Calculated properties

r2SCAN+rVV10//rev-vdW-DF2 gives Co(CO)3(NO)* + O* → Co(CO)2(NO)* + CO2* on Co(0001) (remark: this method puts whole depositions too far uphill; a ligand is bound by another atom than usual) a ΔE_rxn (species adsorbed separately) of 0.79 eV. r2SCAN+rVV10//rev-vdW-DF2 predicts that the dissociation of adsorbed CH3OH into adsorbed CH2OH and H on the Ir(111) surface precovered with 1.9 MeCp ligands per nm² (1.61 nm² surface supercell) (remark: not checked against measurements) has a ΔE_rxn (species adsorbed separately) of -0.29 eV. rev-vdW-DF2 gives the reaction Al(dmap)Cl2* → AlCl2* + dmap* on Al/Cu-terminated η2-CuAl(001) (axes b < c < a) (dmap: 1-dimethylamino-2-propoxide) (remark: this method puts whole depositions too far uphill) a ΔE_rxn (species adsorbed separately) of 0.36 eV. optB88-vdW//rev-vdW-DF2 gives the reaction Al(Me-amd)(C2H5)2* → Al(C2H5)2* + Me-amd* on Al-terminated Ni2Al3(10-11) (Me-amd: N,N'-dimethylacetamidinate) (remark: this method puts whole depositions too far uphill) a ΔE_rxn (species adsorbed separately) of -0.06 eV. r2SCAN+rVV10 predicts that the reaction Co(C5H5)(CO)* → Co(C5H5)* + CO* (further dissociation; following CoCp(CO)2 → Co(C5H5)(CO)* + CO*; the grafted Co is bonded to three Pt of the surface) on Pt(111) clean surface (surface cell area 1.07 nm²) (remark: not checked against measurements; its electronic state is in doubt; the initial surface has a lower form) has a reaction energy, E(products) − E(reactants) of -0.51 eV. RPBE//rev-vdW-DF2 gives the elementary step SiH3SiHSiH2* → SiH3SiH* + SiH2* on CoSi2(110) with mixed Co/Si termination (remark: not checked against measurements) a ΔE_rxn (species adsorbed separately) of -0.56 eV. r2SCAN+rVV10 predicts that the ligand transfer F* + Al(CH3)3 → CH3* + AlF(CH3)2, which hands CH3 to the added Al atom (originally bonded to 5 F; already with 2 CH3 in place of as many F) on α-AlF3(01-12) with a single AlF3 ad-unit (surface unit cell of 1.92 nm²) (remark: not checked against measurements; other bonds change too; the product has a lower form) has a net reaction energy including product desorption, relative to the separated reactants of 1.35 eV and a ΔE_des of the gaseous product of 2.49 eV. r2SCAN+rVV10 predicts that the reaction SiH2Cl2(g) → SiH2Cl* + Cl* (dissociative adsorption; SiH2Cl goes to the N atom and Cl to the In atom) at two bonded surface atoms (bare In and bare N) on clean (10-10)-oriented InN surface (surface cell area 1.61 nm²) (remark: not checked against measurements) has a reaction energy from separated reactants to product of -3.28 eV.